Within r2SCAN meta-GGA, Mg₃MoO₆ (R3, #146) is found to have a bulk modulus B_0 of 150 GPa.

YThN₂ (P4/mmm, #123) was studied in r2SCAN meta-GGA, where its bulk modulus B_0 equals 178 GPa.

Within r2SCAN meta-GGA, La₂HgO₄ (Pnma, #62) is found to have a bulk modulus B_0 of 97 GPa.

BaGe₂ (Pnma, #62) was studied in r2SCAN+rVV10, where its bulk modulus B_0 equals 34 GPa.

NaCa2IO6 (P21/c) was studied in r2SCAN+rVV10, where its bulk modulus B_0 equals 94 GPa.

Hf₂ZrC₃ (P3̄m1, #164) was studied in r2SCAN meta-GGA, where its bulk modulus B_0 equals 240 GPa.

ε-Ti₂N (P4₂/mnm, #136) was studied in r2SCAN meta-GGA, where its bulk modulus B_0 equals 217 GPa.

Within r2SCAN meta-GGA, TiTa₃C₄ (Pm3̄m, #221) is found to have a bulk modulus B_0 of 323 GPa.